{"compound": "TiNbMo14", "space_group": "Cmmm", "system": "neutral Mo vacancy (site 1 of 6), 32-atom cell", "method": "PBEsol", "density of states N(E) averaged over approximately E_F ± 0.4 eV [states/eV per atom]": 0.691}
{"compound": "Bi2PoSe2", "space_group": "R3m", "system": "freestanding sheet, 1 ML", "method": "r2SCAN+rVV10", "remark": "doubtful: it includes the strain energy of another functional's geometry", "enthalpy of formation [eV atom⁻¹]": -0.28}
{"compound": "Nb5Mo4Al", "space_group": "P4/mmm", "system": "neutral interstitial carbon atom (C_i), 40-atom simulation cell, with respect to the elemental phases", "method": "PBEsol", "defect formation enthalpy ΔH_f [eV]": 0.51}
{"compound": "Y4CS3", "space_group": "I4/mmm", "system": "iodine-for-sulfur substitution (IS) (site 1 of 2), 1 of 12 replaced", "method": "r2SCAN-L", "remark": "doubtful: it includes the strain energy of another functional's geometry", "energy of substitution [eV]": 3.67}
{"compound": "CsCl-type RuAl", "system": "titanium-for-ruthenium substitution (TiRu), 1 of 16 replaced", "method": "r2SCAN", "cell parameter a [Å]": 2.994, "average distance from the impurity site to the 8 nearest atoms [Å]": 2.713, "volume change per atom [%]": 1.137}
{"compound": "MgCd7Te8", "space_group": "Fmm2", "system": "As substituting for Te (site 1 of 4), 1 in 24", "method": "LDA", "remark": "doubtful: it includes the strain energy of another functional's geometry", "energy of substitution [eV]": 1.38}
{"compound": "Sc4Ru3Ga", "space_group": "R-3m", "system": "(10-10)-oriented surface, slab thickness = 6.5 Å", "method": "rMS-RPBEl", "calculated band-gap energy [eV]": 0.00}
{"compound": "HfZr3Bi4", "space_group": "Pmmn", "system": "neutral Zr-on-Hf antisite, 32-atom cell, from the pure elements", "method": "vdW-DF-C09", "remark": "doubtful: it includes the strain energy of another functional's geometry", "defect formation enthalpy ΔH_f [eV]": -0.43}
{"compound": "BaVAsO6", "space_group": "P312", "method": "HLE16", "remark": "doubtful", "directionally averaged hole effective mass (harmonic mean) [m0]": 2.710}
{"compound": "Heusler ZrAu2In", "system": "neutral zirconium on the indium site (ZrIn), 32-atom simulation cell, with respect to the elemental phases", "method": "HSE06", "remark": "doubtful: it includes the strain energy of another functional's geometry", "defect formation enthalpy ΔH_f [eV]": 0.24}
{"compound": "YB", "space_group": "Cmcm", "system": "(100)-oriented surface, slab thickness = 5.3 Å", "method": "HISS", "calculated band-gap energy [eV]": 0.00}
{"compound": "TaNbWMo", "space_group": "Cmmm", "method": "PET-MAD-S 1.6 (machine-learned potential)", "mean atomic volume [Å3/atom]": 16.9}
{"compound": "NbPd3Zn2", "space_group": "P4/mmm", "system": "(110)-oriented surface, slab thickness = 4.0 Å", "method": "PBEsol", "surface energy γ [J m-2]": 1.92}
{"compound": "ZrWCoSi2", "space_group": "I-4m2", "system": "(100)-oriented surface, slab thickness = 7.5 Å", "method": "BEEF-vdW", "net magnetic moment μ [μB per atom]": 0.05}
{"compound": "Ti3RuCu2", "space_group": "P4/mmm", "system": "neutral Ti vacancy (next to 4 Cu and 4 Ru), 24-atom cell, from the pure elements", "method": "r2SCAN+D3(BJ)", "remark": "doubtful: it includes the strain energy of another functional's geometry", "defect formation enthalpy ΔH_f [eV]": 2.86}
{"compound": "Fe3CoPtNi3", "space_group": "Fmmm", "method": "MACE-MPA-0 (machine-learned potential)", "enthalpy of formation [eV atom⁻¹]": -0.08}
{"compound": "Ac2SiBr2", "system": "neutral missing bromine atom (VBr) in a sheet, 35-atom simulation cell", "method": "r2SCAN", "distance between the outermost atomic planes [Å]": 7.144, "average outward displacement of the defect's nearest neighbors [Å]": 0.143, "max. displacement of host atoms [Å]": 0.143}
{"compound": "HgZn2S3", "space_group": "Cmc21", "method": "HSE06", "calculated band-gap energy [eV]": 1.83}
{"compound": "beta-TeI", "system": "neutral missing tellurium atom (VTe) (5-fold site), 24-atom simulation cell", "method": "r2SCAN+D3(BJ)", "remark": "doubtful: the k-points may have missed a band edge, or a crossing of bands", "calculated electronic gap between occupied and empty levels [eV]": 0.043}
{"compound": "Ir8Co", "space_group": "I4/mmm", "system": "(100)-oriented surface, slab thickness = 4.0 Å", "method": "PBEsol", "workfunction [eV]": 5.03}
{"compound": "CdIn2GeAs4", "space_group": "I-42m", "system": "Sn substituting for Ge, 1 in 4", "method": "revPBE0", "calculated widest DOS gap near the Fermi level E_F [eV]": 0.914, "calculated electronic gap between occupied and empty levels [eV]": 0.914}
{"compound": "Mg2Zn3S4Se", "space_group": "Cm", "method": "PBEsol", "average electron effective mass [m0]": 0.19}
{"compound": "VOCl", "space_group": "Pmmn", "system": "freestanding sheet, 1 ML", "method": "HSE06", "calculated band-gap energy [eV]": 2.45, "lab value": "bulk VOCl (Pmmn): band gap 2.1 eV"}
{"compound": "CdZn2STe2", "space_group": "P3m1", "system": "(11-20)-oriented surface, slab thickness = 6.4 Å", "method": "PBEsol", "VBM depth below vacuum [eV]": 5.42}